Simulation summary

formula  space group  system  functional  remark  result
β-silicon nitride  P6$_3$/m, no. 176  substitutional Ag impurity at the Si site, charge -2, spin 1/2, about Cs symmetry, nucleus: Ag with 4 N at 2.04 to 2.09 Å, part of the defect and with the most spin  PBEsol on HSE06 geometries  -  net unpaired spin inside the atomic Voronoi polyhedron 0.366 electrons
amorphous oxide of In and Ga in the atomic ratio 2:1  -  In atom (bonded to 6 O; 3.40 Å from the defect) at interstitial H (charge -1; as H on metal; nearest metals Ga at 1.5 Å, In at 2.5 Å, Ga at 2.6 Å, Ga at 3.1 Å and In at 3.4 Å)  LAK on r2SCAN geometries  such values missed their lab check, which had only other elements; a learned potential made the glass; usually not the lowest form at this charge; includes a lasting rearrangement of the glass; the sign means little, as η is near 1  QCC C_Q for In-115 230 MHz
rhenium (Re)  P6$_3$/mmc, no. 194  Mg substituting for Re at the I2 intrinsic stacking fault on (0001)  r2SCAN  this method missed its lab check  change in fault energy per 1% of sites, estimated for a dilute random solid solution -17.8 mJ/m²
CH$_3$ adsorbed on Ir(211) with a precoverage of 9.1 CO nm⁻²  -  surface cell area 1.09 nm²  RPBE//rev-vdW-DF2  the same calculation in rev-vdW-DF2 missed its lab check on clean surfaces  adsorbate binding energy (negative = attractive) -0.90 eV; change in adsorbate binding energy from the clean surface (positive = weakened, negative = strengthened) 1.28 eV
bare Pt(111)  -  ordered monolayer of the phosphonic acid C18H39O3P (R-PO(OH)2 → RPO3* + H2, R = octadecyl), 4.28 molecules per nm², 2 per cell  r2SCAN+rVV10 on rev-vdW-DF2 geometries  not checked against measurements  energy of reaction per attached molecule starting from the unfunctionalised substrate and the gas (negative if downhill) -1.56 eV; work function of the bare surface 5.84 eV
α-cristobalite SiO$_2$(101) surface with 4.9 single silanol groups per nm²  -  O atom (in a molecule with no bond to the surface; bonded to C and Ni; one of 4 alike) of intact adsorbed Ni(acac)2, adsorbate coverage of 0.61 per nm²  PBEsol ΔSCF on r2SCAN+rVV10 geometries  not checked against measurements  core-level O 1s binding-energy shift (relative to O bonded to C and Ni in gaseous Ni(acac)2) 0.82 eV
B- and P-doped silica glass with B:P:Si = 3:2:14 (simulated as Si$_{28}$B$_6$P$_4$O$_{75}$)  -  reaction P=O + H2 → P(H)-OH of one molecule with one P=O bond, minimum from a search over such bonds  r2SCAN on r2SCAN+rVV10 geometries  barely checked against measurements; the glass is a bond-switching model; probably about 0.2 eV too low, to judge by coupled cluster on molecules  energy of the activated complex relative to the free gas and the bare glass 1.54 eV
amorphous oxide of In and Ga in the atomic ratio 1:5  -  O atom (bonded to 3 Ga; 3.29 Å from the defect) at an O vacancy (charge +2; the missing O was bonded to 3 Ga; nearest metals Ga at 1.9 Å, Ga at 2.2 Å, Ga at 2.8 Å, Ga at 3.0 Å and Ga at 3.3 Å)  HSE06 on r2SCAN geometries  such values missed their lab check; a learned potential made the glass; includes a lasting rearrangement of the glass  C_Q (e²qQ/h) of ¹⁷O 5.87 MHz
Ta$_4$N$_5$  I4/m, no. 87  Os at an interstitial site  PBEsol on r2SCAN geometries  not checked against measurements  solution energy of Os relative to bulk Os 4.50 eV
SiH$_3$CH$_3$* → SiH$_2$CH$_3$* + H* on Si-precovered Co/Si-terminated CoSi(100) (13.7 Si/nm²)  -  surface cell area 1.17 nm²  r2SCAN+rVV10//rev-vdW-DF2  the same calculation in rev-vdW-DF2 missed its lab check on clean surfaces' barriers; the slab's lower magnetic state isn't used; it binds differently on the clean surface  ΔE$_{TS}$ relative to the clean surface (gas-phase reference for both) 1.51 eV
gaseous GeH(OH)3  -  name: trihydroxygermane  binary-encounter-Bethe (BEB) theory on G0W0 levels//ωB97X-D3(BJ)  this method missed its lab check  σ$_{max}$ (total electron-impact ionization) 9.24 Å²
bond-breaking step NH$_3$* → NH$_2$* + H* on bromine-precovered molybdenum (321), 7.2 Br nm⁻²  -  surface cell area 1.11 nm²  harmonic transition-state theory on rev-vdW-DF2  this method missed its lab check on clean surfaces' barriers  log10 of the forward rate constant in s⁻¹ at 200 °C 5.3; log10 of the forward rate constant in s⁻¹ at 300 °C 6.6; log10 of the forward rate constant in s⁻¹ at 400 °C 7.5; base-10 logarithm of the per-site reverse rate constant in s⁻¹ at 300 °C and unit coverages -1.8
In$_2$O$_3$ (amorphous)  -  O atom (neighbours In at 2.15 Å (which has 6 O), In at 2.17 Å (4 O), In at 2.18 Å (6 O), In at 2.24 Å (5 O); 2.6 Å from the defect) at an O vacancy with one H 2.1 Å away (charge -1; as H on metal; the missing O was bonded to 3 In; the metals nearest to the vacant site are In at 1.6 Å, In at 1.8 Å, In at 2.1 Å, In at 3.6 Å and In at 3.8 Å)  HSE06 ΔSCF on r2SCAN geometries  not checked against measurements; a learned potential made the glass; it may ionize in a larger cell; metals trap two of the electrons, and in HSE06 such forms are almost never as stable as charge +1; without the cell's charged background, about 0.2 eV higher per unit of positive charge  O 1s BE shift vs. mean O BE of the defect-free film 0.43 eV
gas-phase reaction Ru(cod)(CO)$_2$ + SiH$_4$ → RuH(SiH$_3$)(cod)(CO)$_2$  -  cod: 1,5-cyclooctadiene  ωB97X-D3(BJ)  -  Si···H distance for the cleaved bond in the product 2.37 Å; Mayer's bond order for the ruptured silicon-hydrogen bond in the reaction product 0.12
AlP (F-43m) with Te on 6.25% of the P sites (1.5×10²¹ cm⁻³)  -  periodic array of neutral dopants, at the undoped r2SCAN lattice  r2SCAN  not checked against measurements  spin-orbit-induced change in the band-filling energy E$_F$ − E$_c$ of the undoped host at equivalent rigid-band electron doping 0.000 eV
rutile GeO$_2$ (P42/mnm) doped with Zr on 6.25% of the Ge sites (2.2×10²¹ cm⁻³)  -  periodic neutral impurities, r2SCAN lattice of the undoped host, spin-orbit coupling neglected  r2SCAN  not checked against measurements  mean position of the second-lowest Zr d resonance in the conduction band with respect to the valence band top 5.42 eV; minimum energy of the second-lowest Zr d band within the conduction band, measured from the valence-band edge 4.87 eV; top of the second-lowest Zr d-derived conduction-band level, measured from the valence band maximum 5.89 eV; filling fraction of the second-lowest-lying Zr d state in the conduction band 0.0 %; second-lowest Zr d conduction-band level weight on Zr 62 %
amorphous indium gallium zinc oxide with an atomic ratio of In:Ga:Zn = 1:1:4  -  O atom (bonded to 4 Zn; 3.41 Å from the defect) at an O vacancy with one H 2.1 Å away (charge -1; as H on metal; the missing O was bonded to 1 Ga and 2 Zn; the metals nearest to the vacant site are Ga at 1.5 Å, Zn at 1.6 Å, Zn at 1.9 Å, Ga at 3.3 Å and Zn at 3.4 Å)  HSE06 on r2SCAN geometries  such values missed their lab check; a learned potential made the glass; it may ionize in a larger cell; metals trap two of the electrons, and in HSE06 such forms are almost never as stable as charge +1  C_Q (e²qQ/h) of ¹⁷O 1.52 MHz
rutile SnO2  P42/mnm  vanadium (V, which isn't a vacancy) on Sn's site, net spin 1 μB at charge 0 and 2 μB at charge -1  DD-r2SCAN  such values missed their lab check  relaxation energy in charge state 0, from the equilibrium geometry of charge state -1 0.93 eV; dimensionless Huang–Rhys coupling constant S for the defect relaxing in charge state 0 from its charge -1 geometry 13; accepting-mode phonon energy ħΩ for charge state 0, along the 0/-1 configuration coordinate 70 meV; relaxation energy in charge state -1, from the equilibrium geometry of charge state 0 0.93 eV; dimensionless Huang–Rhys coupling constant S for the defect relaxing in charge state -1 from its charge 0 geometry 13; accepting-mode phonon energy ħΩ for charge state -1, along the 0/-1 configuration coordinate 68 meV
(0001)-oriented wurtzite-phase ZnO, surface-hydroxylated to 5.6 bridging OH groups/nm²  -  C atom (bonded to 3 H and N; C-N 1.46 Å; one of 4 alike) of intact adsorbed Hf(NMe2)4, adsorbate coverage of 0.92 per nm²  PBEsol ΔSCF on r2SCAN+rVV10 geometries  its lab check passed, but had no case like this; the slab has an unscreened polarization field; the slab's own field lowers the top's lines by roughly 0.2 eV against the substrate's; a bond of the surface opens  C 1s BE (vs. E$_{vac}$ of the adsorbate-free surface, one-point calibration to experiment) 288.50 eV
dinickel silicide (Ni$_2$Si)  Pnma, no. 62  diffusion of interstitial Cu, lattice parameters b < a < c  RPBE on r2SCAN geometries  not checked against measurements  migration energy along [010] 0.35 eV; barrier to long-range 3D migration 0.50 eV; dissolution energy of Cu at the rate-limiting saddle point (reference: bulk copper) 3.76 eV
pristine Ru(0001)  -  N atom (bonded to 2 C and Hf, and to Ru of the surface; one of 3 alike) of intact adsorbed Hf(NEt2)4, adsorbate coverage of 0.63 per nm²  r2SCAN on r2SCAN+rVV10 geometries  -  ground-state Bader charge of N -1.21 e; Bader charge of N with the core hole (hole charge included) -1.19 e; extra electrons in the adsorbate's Bader volumes with the core hole relative to the ground state (overestimate of charge transfer) 0.64; full span of initial-state N 1s XPS shifts within the set of like atoms (highest − lowest) 0.08 eV
pristine Cu(100)  -  C atom (in CH3; bonded to 3 H, and to 2 Cu of the surface; one of 2 alike) of reacted InMe3 (split into CH3In (on Cu) and 2 × CH3 (on Cu)), adsorbate coverage of 0.99 per nm²  PBEsol ΔSCF on r2SCAN+rVV10 geometries  not checked against measurements; other products may be lower  E$_B$(C 1s) + Φ(adsorbate-free surface) − E$_B$(C 1s, C bonded to 3 H and In in gas-phase InMe3) -1.20 eV
rock salt AlN with Si on 8.33% of the cation sites and C on 8.33% of the anion sites  -  stress-free, one quasi-random Al44Si4C4N44 cell  PBEsol  the same calculation in r2SCAN+rVV10 missed its lab check  ΔE vs. wurtzite (B4) 293.0 meV per formula unit
GaAl$_3$P$_4$  P$\bar{4}$3m, no. 215  substitutional Re impurity at the Al site, atomically ordered alloy  r2SCAN with HSE06 band edges  -  most positive stable charge 2 e; lowest stable net charge -1 e